First-principles data

substitutional H at the Al site 4.2 Å below the Al/Ni-terminated NiAl(110) surface, H sits at the side of the vacancy, whose formation is included by r²SCAN+rVV10 on rescaled rev-vdW-DF2 geometries (remark: the same calculation in rev-vdW-DF2 missed its lab check on pure metals) => substitution energy (H taken from gaseous ½ H2, Al returned to solid Al) 2.80 eV
β-Si3N4(0001) with 6.0 OH and 6.0 NH per nm², reaction OH* + aniline → NHPh* + H2O, 1.50 nm² cell by optB88-vdW//r²SCAN+rVV10 (remark: r2SCAN+rVV10 missed its lab check on barriers; the slab has a lower form) => activation barrier (from the adsorbed state) 2.51 eV, transition-state energy (relative to the separated reactants) 1.65 eV
rupture of the Si–O bond of SiF3-OB(OH)2 (a molecular model of borosilicate glass) by the OH⁻ anion in water, 3 further explicit waters, etchant at 1 mol/L, an alternative to the lowest path found, associative path by DLPNO-CCSD(T)/CBS//B3LYP-D4 plus ωB97M-V/SMD solvation (remark: this method missed its lab check) => Gibbs energy barrier at 25 °C (largest rise from the reactants or any minimum reached first) 78.3 kJ/mol
polar orthorhombic (Pca21) ZrO2 with In on 6.25% of the cation sites and compensating vacancies on 1.56% of the O sites, (111) film at 0% biaxial strain, one quasi-random Zr30In2O63 cell by LDA (remark: not checked against measurements) => lattice constant a 5.220 Å, lattice constant b 5.024 Å, lattice constant c 5.045 Å
orthorhombic Pca2₁ HfO2, (011) film at -2% biaxial strain, lowest unconstrained path found for polarization reversal in 32 formula units by PBEsol (remark: not checked against measurements; the path passes a structure below both polar states) => switching barrier 23.5 meV per formula unit
antipolar orthorhombic (Pbca) ZrO2 with Ge on 3.12% of cation sites and uncompensated O vacancies on 3.12% of O sites, stress-free, one quasi-random Zr31GeO62 cell by PBEsol (remark: not checked against measurements) => shortest edge of the pseudocubic cell 5.013 Å, middle edge of the pseudocubic cell 5.082 Å, longest edge of the pseudocubic cell 5.249 Å
dissociative electron attachment to gas-phase GaF3(THF) yielding F and GaF2(THF)⁻ as a loosely bound ion–neutral complex, thf: tetrahydrofuran by B2GP-PLYP-D3(BJ)//ωB97X-D3(BJ) (remark: not checked against measurements) => thermochemical threshold energy at 0 K 3.39 eV
otherwise clean (2×4)-reconstructed (001) surface of InP with mixed dimers, reaction CH3* + H* → CH4(g) (recombinative desorption) at the two atoms of one dimer (In-CH3 and P-H), 2.77 nm² cell by HSE06-D3(BJ)//r²SCAN+rVV10 (remark: not checked against measurements) => reaction energy (to the separated products) -0.08 eV, reaction energy (to the adsorbed products, before desorption) -0.21 eV, desorption energy of the gaseous product 0.13 eV
gas-phase reaction SnMe3(NCO) → SnMe3 + NCO by r²SCAN-D4//PBE0-D3(BJ) (remark: not checked against measurements) => bond dissociation enthalpy at 298 K 390.1 kJ/mol
polar orthorhombic (Pca21) ZrO2 with Nd on 12.5% of the cation sites and compensating vacancies on 3.12% of the O sites, stress-free, one quasi-random Zr28Nd4O62 cell by r²SCAN+rVV10 (remark: the polar phase is strongly distorted) => mean static permittivity (at fixed strain) 30.4, static permittivity along the long axis a (at fixed strain) 23.2, static permittivity along b (at fixed strain) 30.6, static permittivity along the polar axis c (at fixed strain) 37.5
α-cristobalite SiO2(101) with 4.9 single Si-OH groups per nm², reaction O-H* + Hf(MeCp)2Me(OMe) → O-Hf(MeCp)Me(OMe)* + MeCpH (first ligand exchange), 1.63 nm² cell by transition-state theory on ωB97M-V//r²SCAN+rVV10 (remark: r2SCAN+rVV10 missed its lab check on barriers) => log10 of the rate constant of crossing the barrier in s⁻¹ (from the adsorbed state, 100 °C) -4.2, log10 of the rate constant of crossing the barrier in s⁻¹ (from the adsorbed state, 200 °C) -0.6, log10 of the rate constant of crossing the barrier in s⁻¹ (from the adsorbed state, 300 °C) 1.7, log10 of the rate constant of crossing the barrier in s⁻¹ (from the adsorbed state, 400 °C) 3.3
the second transition state in the aqueous cleavage of the Ga-Sb bond of Ga(OH)2(H2O)-SbH2 (a cluster model of GaSb) by HCl, 3 further explicit waters, etchant at 1 mol/L, its parts already together, a path on which the metal first binds the new group; at this point: 2 H transfers by ωB97M-V/SMD//B3LYP-D4 => Ga-Sb Wiberg bond order (bond to the leaving group) 0.81, intrinsic atomic orbital charge on the central Ga 0.93 e, intrinsic atomic orbital charge on the leaving Sb 0.43 e